Simulation summary

DFT-LDA run on Y-substituted wurtzite GaN (33.3% cation-site substitution), stress-free, one quasi-random Ga32Y16N48 cell, uniform polarization reversal through the layered hexagonal structure (remark: not checked against measurements) finished: ferroelectric switching barrier = 233.3 meV per formula unit, ΔE(reversed − initial), same dopant site occupancy = 0.1 meV per formula unit
r2SCAN+rVV10 run on hydroxylated α-Al2O3(0001) (15.3 bridging OH/nm²), band of the O-H stretch of OH bonded to two Al (the higher in wavenumber of 2 such; 3 modes per cell) at the reacting site before the step O-H* + SiMe2(NMe2)2 → O-SiMe2(NMe2)* + HNMe2, 1.4 nm² cell (remark: not checked against measurements) finished: IR intensity per cell with the field normal to the surface = 37 km/mol